First-principles data

With mBEEF, we obtain for ordered Sn0.5Ge0.5Te (R-3m, rhombohedral) a volume of 28.7 Å³ per atom. Calculations on Sc2Ag (I4/mmm, tetragonal) with r²SCAN yield a volume of 22.0 Å³ per atom. With GGA-PBEsol, we obtain for Mg3Hg4Se2Te5 (R3m, rhombohedral) (uniaxially strained by +0.8% along [0001]) a volume of 32.1 Å³ per atom. With PET-OMAD-S (machine-learned potential), we obtain for Ti6InGaN2 (P4/mmm, tetragonal) a volume of 13.8 Å³ per atom. With SevenNet-0 (machine-learned potential), we obtain for PbSi5 (Fmm2) (-3% uniaxial strain along [100]) (remark: doubtful: it relaxed to a cell whose proportions differ from the given one's by over 8%) a volume of 25.4 Å³ per atom. Calculations on Tl2WBr6 (Fm-3m, cubic) with GGA-PBEsol yield a volume of 28.8 Å³ per atom. With rev-vdW-DF2, we obtain for CaSnCl4 (C2/m, monoclinic) (ε_biax = +2.4% in the (100) plane) a volume of 29.1 Å³ per atom. Calculations on W2Mo2P5As3 (Cm, monoclinic) (pressurized to 3 GPa) with PET-OMAD-S (machine-learned potential) yield a volume of 15.1 Å³ per atom. With r²SCAN, we obtain for CsInCl3 (Pm-3m, cubic) a volume of 31.6 Å³ per atom. Calculations on Ca3Ag2Al (P4/mmm) with HSE yield a volume of 26.2 Å³ per atom. Calculations on SiGe2 (P6_222, hexagonal) with GGA-PBEsol yield a volume of 17.4 Å³ per atom. Calculations on Cs4TiVF10 (C2/m) with GGA-PBEsol yield a volume of 20.3 Å³ per atom.